At the r2SCAN level, MnPd5Au2 (Pbam, No. 55) shows a field gradient Vzz (Au) of -4.27 ×10²¹ V/m² and a field gradient's asymmetry (Au) of 0.21. According to r2SCAN+rVV10, AuGaSe2 (I-42m) has a field gradient Vzz (Au) of -50.3 ×10²¹ V/m², a field gradient's asymmetry (Au) of 0.55, a quadrupole coupling size (Au) of 666 MHz and a highest NQR line (Au) of 349 MHz. According to r2SCAN, Pd5Au (C2/m, No. 12) has a field gradient Vzz (Au) of -0.71 ×10²¹ V/m², a field gradient's asymmetry (Au) of 0.36, a quadrupole coupling size (Au) of 9.39 MHz and a highest NQR line (Au) of 4.79 MHz. According to r2SCAN, Mn2Pd6Pt (C2/m) has a field gradient Vzz (Pt) of -6.04 ×10²¹ V/m² and a field gradient's asymmetry (Pt) of 0.88. According to r2SCAN, IrO3 (P6_322, No. 182) has a field gradient Vzz (Ir) of 10.1 ×10²¹ V/m², a field gradient's asymmetry (Ir) of 0.00, a quadrupole coupling size (Ir) of 200 MHz and a highest NQR line (Ir) of 100 MHz. At the r2SCAN level, Ca2Pt2Au (C2/c, No. 15) shows a field gradient Vzz (Pt) of 32.6 ×10²¹ V/m² and a field gradient's asymmetry (Pt) of 0.87. According to r2SCAN, Tb2AuAl6Si4 (R-3m, No. 166) has a field gradient Vzz (Au) of 7.97 ×10²¹ V/m², a field gradient's asymmetry (Au) of 0.00, a quadrupole coupling size (Au) of 105 MHz and a highest NQR line (Au) of 52.7 MHz. According to r2SCAN, Na3IrO4 (Cmmm, No. 65) has a field gradient Vzz (Ir) of -17.5 ×10²¹ V/m², a field gradient's asymmetry (Ir) of 0.40, a quadrupole coupling size (Ir) of 345 MHz and a highest NQR line (Ir) of 177 MHz. At the r2SCAN+rVV10 level, TiPtBi (R-3m, No. 166) shows a field gradient Vzz (Pt) of 32.4 ×10²¹ V/m² and a field gradient's asymmetry (Pt) of 0.00. According to r2SCAN, Zr3Ir2CuAl3 (P-62m, No. 189) has a field gradient Vzz (Ir) of 44.3 ×10²¹ V/m² and a field gradient's asymmetry (Ir) of 0.00. At the r2SCAN+rVV10 level, La4AuBr5 (C2/m, No. 12) shows a field gradient Vzz (Au) of -36.1 ×10²¹ V/m², a field gradient's asymmetry (Au) of 0.76, a quadrupole coupling size (Au) of 477 MHz and a highest NQR line (Au) of 261 MHz. According to r2SCAN, SrAg2Au (Cmcm, No. 63) has a field gradient Vzz (Au) of 18.3 ×10²¹ V/m², a field gradient's asymmetry (Au) of 0.15, a quadrupole coupling size (Au) of 242 MHz and a highest NQR line (Au) of 121 MHz.